Computed values

Task: estimate the r2SCAN result for cubic Ar (space group Im-3m) (at 2 gigapascals) (remark: doubtful).
Answer: harmonic average of the effective mass of holes over crystal directions 2.089 mₑ

Q: What does PBEsol give for monoclinic In3Ga4P6As (space group Cm) (-2.25% biaxial strain parallel to (100), zero out-of-plane strain)?
A: The harmonic average of the effective mass of holes over crystal directions is 0.180 mₑ, the strain energy per atom is 13.75 meV per atom and the half-trace of the in-plane stress tensor (compression negative) is -4.423 GPa.

Task: estimate the HLE17 result for Sr3SnTe4 (space group Pmm2).
Answer: harmonic average of the effective mass of holes over crystal directions 0.488 mₑ

Task: estimate the r2SCAN result for Ag2CO3 (space group P21/m) (+1% uniaxial strain along [001]) (remark: doubtful).
Answer: harmonic average of the effective mass of holes over crystal directions 1.138 mₑ

Q: What does r2SCAN+D3(BJ) give for triclinic C20H16Br2 (space group P-1) (+1.5% (001) biaxial strain) (remark: doubtful)?
A: The harmonic average of the effective mass of holes over crystal directions is 5.426 mₑ.

Q: What does WC give for ScInN2 (space group P3m1) (-1.2% uniaxial strain along [0001])?
A: The harmonic average of the effective mass of holes over crystal directions is 0.591 mₑ.

Q: What does AK13 give for C3H7PO2 (space group P-1) (at 3 GPa)?
A: The harmonic average of the effective mass of holes over crystal directions is 3.180 mₑ.

Q: What does LDA give for alpha-AgGaO2 (remark: doubtful)?
A: The harmonic average of the effective mass of holes over crystal directions is 0.605 mₑ.

Q: What does PBEsol give for orthorhombic Li3AuI4 (space group Amm2) (keeping the Li3AgI4 lattice)?
A: The harmonic average of the effective mass of holes over crystal directions is 0.637 mₑ.

Task: estimate the rev-vdW-DF2 result for monoclinic Bi2STe2 (space group P2/m).
Answer: harmonic average of the effective mass of holes over crystal directions 0.156 mₑ

Q: What does PBEsol give for rhombohedral TlTaF6 (space group R-3m)?
A: The harmonic average of the effective mass of holes over crystal directions is 1.394 mₑ and the median of the optical transition energies is 8.061 eV.

Task: estimate the HLE16 result for Pb3ZnS4 (space group P-43m).
Answer: harmonic average of the effective mass of holes over crystal directions 0.903 mₑ

Task: estimate the vdW-DF2 result for monoclinic ZnN6 (space group C2) (at 2 gigapascals) (remark: doubtful).
Answer: harmonic average of the effective mass of holes over crystal directions 1.748 mₑ

Q: What does HSE06+D3 give for triclinic C6H6In2F2O4 (space group P-1) (remark: doubtful)?
A: The harmonic average of the effective mass of holes over crystal directions is 4.245 mₑ.

Task: estimate the WC+SOC result for orthorhombic ordered CdS0.25Se0.75 (space group Pmm2).
Answer: harmonic average of the effective mass of holes over crystal directions 0.128 mₑ

Task: estimate the TPSS result for rhombohedral La2SnBr2 (space group R-3m) (remark: doubtful: the gap is so narrow that the bands may be inverted).
Answer: harmonic average of the effective mass of holes over crystal directions 0.654 mₑ